Simulation summary

crystal & case & method & remark & result \\
\hline
AlN (10$\bar{1}$0) face with all top aluminum sites singly occupied by NH$_2$ and all top nitrogen sites singly occupied by hydrogen & Ti atom (in Cl3Ti; bonded to 3 Cl, and to 2 N of the surface) of the adsorbed product of the step N-H* + TiCl4 → N-TiCl3* + HCl, at a coverage of 1.08/nm² & r2SCAN on r2SCAN+rVV10 geometries & the product may have lower forms & ground-state q$_{Bader}$(Ti) 1.96 e; Q$_{Bader}$ of Ti (final state, incl. core-hole charge) 1.74 e; screening electrons gained by the adsorbate with the core hole (Bader count, which overstates charge transfer) 0.66 \\
an extra Ti atom in porous organosilicate glass (SiCOH) with two methyl groups to three Si & charge +2, mean over cells' lowest sites & r2SCAN & the glass is a bond-switching model & electrons lost by Ti according to Bader charge analysis 1.59 e; net spin magnetization 2 Bohr magnetons \\
bare, unpassivated NiSi(010) (space group No. 62, Pnma setting, b shortest) & Ti atom (bonded to 4 O, and to 2 Ni of the surface) of intact adsorbed Ti(OMe)4, at a coverage of 0.89/nm² & r2SCAN on r2SCAN+rVV10 geometries & the thin slab distorts; the surface is metastable, as it has a lower form; partly dissociated, with a bond stretched by over 18% & ground-state q$_{Bader}$(Ti) 1.88 e; Q$_{Bader}$ of Ti (final state, incl. core-hole charge) 1.51 e; screening electrons gained by the adsorbate with the core hole (Bader count, which overstates charge transfer) 1.25 \\
amorphous SiO2 between TiN(001) electrodes with 1.7 more O per nm² & Ti atom (bonded to 5 N at 2.05 to 2.19 Å and 1 O at 2.17 Å; bonded to the added O; 4.2 Å into the electrode from the electrode's outer plane) at O on N's site (4.2 Å into the electrode from the electrode's outer plane) in a stack & r2SCAN & one small model of the interface & q$_{Bader}$(Ti) in the ground state 1.79 e \\